Q: What does DFT (r2SCAN) give for cubic Rb3TeH (space group #221)?
A: The density is 3.631 g/cc, the mean nearest-neighbour (NN) spacing is 3.035 Å, the cell parameter a is 5.605 Å and the mean Rb-site bond distance (CN = 2) is 2.802 Å.

Task: estimate the DFT (r2SCAN) result for trigonal HfTi2In3 (space group #164).
Answer: density 8.499 g/cc, mean nearest-neighbour (NN) spacing 2.857 Å, cell parameter a 4.853 Å, unit-cell edge length c 5.926 Å and mean distance between the In site and its first-shell neighbors 3.201 Å

Task: estimate the DFT (r2SCAN) result for monoclinic Li2LuBiTe4 (space group #10).
Answer: density 6.494 g/cc, mean nearest-neighbour (NN) spacing 3.049 Å, cell parameter a 7.519 Å, unit-cell parameter b 4.338 Å, unit-cell edge length c 7.559 Å and interaxial angle β in the conventional cell 109.6 deg

Task: estimate the rVV10 result for trigonal Ge3S4Te2 (space group #164).
Answer: density 4.734 g/cc, mean nearest-neighbour (NN) spacing 2.626 Å, cell parameter a 3.528 Å, unit-cell edge length c 19.56 Å and mean distance between the Ge site and its first-shell neighbors 2.463 Å